DFT results

Within HSE06, Ga on W's site in free-standing monolayer 2H-WS2 (remark: a lower bound, as the guest's own compounds aren't counted; not checked against measurements) is found to have a zero-charge defect formation energy, tungsten-rich growth conditions, solid Ga as reference phase of 4.94 eV and a zero-charge defect formation energy, sulfur-rich growth conditions, solid Ga as reference phase of 2.19 eV.

vanadium on W's site beside a vacancy of Se in free-standing monolayer 2H-WSe2 was studied in rev-vdW-DF2 (remark: a carrier spreads over the cell; not checked against measurements), where its formation energy when neutral (from bcc V, bcc W and solid Se) equals 2.48 eV.

Sb on S's site in free-standing monolayer 2H-MoS2 was studied in r2SCAN+rVV10 (remark: not checked against measurements), where its E_f (q = 0) vs. solid Sb and α-S equals 2.55 eV.